LiAl2(OH)6Br in P63/mcm / r²SCAN+rVV10 / size of the Al NMR quadrupolar coupling CQ 0.511 MHz / highest Al NQR frequency 0.153 MHz / electric field gradient (EFG) Vzz at oxygen nuclei 12.0 ×10²¹ V/m² / asymmetry parameter of the electric field gradient at O 0.48 / size of the O NMR quadrupolar coupling CQ 7.40 MHz / highest O NQR frequency 2.13 MHz
BaMg(SeO₄)₂ in R3̄ / r²SCAN / size of the Mg NMR quadrupolar coupling CQ 0.786 MHz / highest Mg NQR frequency 0.236 MHz / electric field gradient (EFG) Vzz at selenium nuclei -0.66 ×10²¹ V/m² / asymmetry parameter of the electric field gradient at Se 0.00
Eu-Zn-Sn compound EuZnSn in Pnma / r²SCAN / size of the Zn NMR quadrupolar coupling CQ 8.46 MHz / highest Zn NQR frequency 2.53 MHz / electric field gradient (EFG) Vzz at tin nuclei -5.18 ×10²¹ V/m² / asymmetry parameter of the electric field gradient at Sn 0.59
Ca₂ZnPtO₆ (calcium zinc platinum oxide) in P2₁/c / r²SCAN / size of the Zn NMR quadrupolar coupling CQ 5.33 MHz / highest Zn NQR frequency 1.53 MHz
brandtite (Ca₂Mn(AsO₄)₂·2H₂O) / r²SCAN+U / size of the Mn NMR quadrupolar coupling CQ 24.2 MHz / highest Mn NQR frequency 6.99 MHz / electric field gradient (EFG) Vzz at arsenic nuclei -3.75 ×10²¹ V/m² / asymmetry parameter of the electric field gradient at As 0.64 / size of the As NMR quadrupolar coupling CQ 28.2 MHz / highest As NQR frequency 15.0 MHz
CaAg4Al in Cmmm / r²SCAN / size of the Al NMR quadrupolar coupling CQ 3.79 MHz / highest Al NQR frequency 1.13 MHz
SrLa₂Fe₆Si₆ (strontium lanthanum iron silicide) in I4/mmm / r²SCAN / size of the La NMR quadrupolar coupling CQ 33.9 MHz / highest La NQR frequency 7.27 MHz
Gd-Mg-Cu-Ga compound Gd₃Mg₃CuGa₂ in P6̄2m / r²SCAN / size of the Mg NMR quadrupolar coupling CQ 0.257 MHz / highest Mg NQR frequency 0.076 MHz / electric field gradient (EFG) Vzz at copper nuclei 0.51 ×10²¹ V/m² / asymmetry parameter of the electric field gradient at Cu 0.71 / size of the Cu NMR quadrupolar coupling CQ 2.72 MHz / highest Cu NQR frequency 1.47 MHz
Ca₂Pd₄GaSb₃ (calcium palladium gallium antimonide) in P4̄m2 / r²SCAN / size of the Ga NMR quadrupolar coupling CQ 18.7 MHz / highest Ga NQR frequency 9.37 MHz
Y-Ru-Pd compound Y₃RuPd₂ in P4/mmm / r²SCAN / size of the Pd NMR quadrupolar coupling CQ 27.7 MHz / highest Pd NQR frequency 8.30 MHz
SrAl₂Ge₂ (strontium aluminum germanide) in I4/mmm / r²SCAN / size of the Al NMR quadrupolar coupling CQ 0.966 MHz / highest Al NQR frequency 0.290 MHz / electric field gradient (EFG) Vzz at germanium nuclei 2.04 ×10²¹ V/m² / asymmetry parameter of the electric field gradient at Ge 0.00 / size of the Ge NMR quadrupolar coupling CQ 9.66 MHz / highest Ge NQR frequency 1.61 MHz
Cs₅BiH₂ (cesium bismuth hydride) in Cmcm / r²SCAN+rVV10 / size of the H NMR quadrupolar coupling CQ 0.0024 MHz / highest H NQR frequency 0.0022 MHz